First-principles data

compound & symmetry & system & method & result \\
\hline
Pd₂Te₃ & P3̄m1, no. 164 & neutral vacant Pd site (7-fold site), 30-atom cell & DFT-PBEsol & density of states within about 0.4 eV of the Fermi level 0.512 states/eV per atom \\
BaPtMnGa & Cm & - & DFT-r2SCAN & density of states within about 0.4 eV of the Fermi level 0.458 states/eV per atom; spin polarisation near the Fermi level 12.61 %; largest spin moment on one atom 4.038 μB \\
Ti4WAl2C3 & R3m & neutral Ti vacancy (site 3 of 4), 40-atom cell & r2SCAN+SOC & density of states within about 0.4 eV of the Fermi level 0.451 states/eV per atom \\
Ca₂Cu₃Ga₄In & P4̄m2, no. 115 & substitutional Pb impurity at the In site, 1 in 4 & DFT-PBEsol & density of states within about 0.4 eV of the Fermi level 0.376 states/eV per atom \\
NpSb₂Y & P4/mmm, no. 123 & - & HISS & density of states within about 0.4 eV of the Fermi level 0.095 states/eV per atom; spin polarisation near the Fermi level 26.27 %; largest spin moment on one atom 3.782 μB \\
BPd₆Y₂ & P4/mmm, no. 123 & - & GAM & density of states within about 0.4 eV of the Fermi level 0.386 states/eV per atom \\
Pt₂SSe₅Ti & P3m1, no. 156 & - & optPBE-vdW & density of states within about 0.4 eV of the Fermi level 0.244 states/eV per atom \\
CrCu₇ & Fm3̄m, no. 225 & - & DFT-PBEsol & density of states within about 0.4 eV of the Fermi level 0.394 states/eV per atom; spin polarisation near the Fermi level 0.46 %; largest spin moment on one atom 3.234 μB \\
Au₂RhSc & I4/mmm, no. 139 & substitutional Zr impurity at the Sc site, 1 in 9 & DFT-HSE06 & density of states within about 0.4 eV of the Fermi level 0.259 states/eV per atom \\
BaPt2Au3 & P6/mmm & - & AM05 & density of states within about 0.4 eV of the Fermi level 0.441 states/eV per atom \\
NiPt₂Zr₅ & P4̄m2, no. 115 & - & DFT-HSE06 & density of states within about 0.4 eV of the Fermi level 0.536 states/eV per atom \\
BaNbAs & P4/nmm & - & DFT-HSE06 & density of states within about 0.4 eV of the Fermi level 0.322 states/eV per atom \\
Nb5C2 & P-1 & - & r2SCAN+D3(BJ) & density of states within about 0.4 eV of the Fermi level 0.585 states/eV per atom \\
Ag₂CuSnTe₄ & I4̄2m, no. 121 & neutral H at an interstitial site, 32-atom cell & DFT-PBEsol & density of states within about 0.4 eV of the Fermi level 0.351 states/eV per atom \\
Ag₅Al & Cm, no. 8 & - & DFT-r2SCAN & density of states within about 0.4 eV of the Fermi level 0.246 states/eV per atom \\
Ga₄IrRu₂Sr & R3̄m, no. 166 & neutral Sr self-interstitial, 32-atom cell & DFT-r2SCAN & density of states within about 0.4 eV of the Fermi level 0.497 states/eV per atom \\